DFT results

## Au3 Bi1 In1 Sb1 (space group P21/m)
GGA-PBEsol results
enthalpy of formation: -0.1 eV/atom

## LuSb5TeO12 (space group P1)
SOGGA11 results
remark: doubtful: it includes the strain energy of another functional's geometry
enthalpy of formation: -1.1 eV/atom

## W2SeTe3 (space group P2/m)
rVV10 results
enthalpy of formation: -0.1 eV/atom

## Ge6 Nb2 Ta1 (space group C222)
OFR2 results
enthalpy of formation: -0.3 eV/atom

## Ga1 In1 Li1 Na1 S4 (space group I-4)
r²SCAN results
enthalpy of formation: -1.1 eV/atom

## Pd12 S2 Se1 Te1 (space group Imm2)
GGA-PBEsol results
enthalpy of formation: -0.2 eV/atom

## Cd2 Mg2 S3 Te1 (space group R3m)
r2SCAN+rVV10 results
remark: doubtful: it includes the strain energy of another functional's geometry
enthalpy of formation: -1.1 eV/atom

## I3 Ni1 (space group R-3)
SevenNet-0 (machine-learned potential) results
remark: doubtful: it includes the strain energy of another functional's geometry
enthalpy of formation: -0.3 eV/atom

## Cu1 Ge2 La1 Rh1 (space group I-4m2)
N12 results
remark: doubtful: it includes the strain energy of another functional's geometry
enthalpy of formation: -0.7 eV/atom

## Au1 Ti1 Zn2 (space group Fm-3m)
GGA-PBEsol results
enthalpy of formation: -0.2 eV/atom

## Co1 Fe4 Mn2 Ni1 Pd4 (space group Pmm2)
PET-OMat-S (machine-learned potential) results
enthalpy of formation: 0.0 eV/atom

## Ge1 Hf2 O8 Sn1 (space group I-4m2)
r²SCAN results
enthalpy of formation: -2.7 eV/atom

## Sc5AsSe4 (space group Immm)
PET-OMAD-S (machine-learned potential) results
enthalpy of formation: -1.7 eV/atom

## Au2 Ca1 Mg1 (space group P4/mmm)
GGA-PBEsol results
enthalpy of formation: -0.7 eV/atom

## Fe3 S1 (space group I-4)
PET-OMat-S (machine-learned potential) results
enthalpy of formation: -0.1 eV/atom

## Nb2 Si2 Ta1 (space group P4/mbm)
MS-B86bl results
enthalpy of formation: -0.6 eV/atom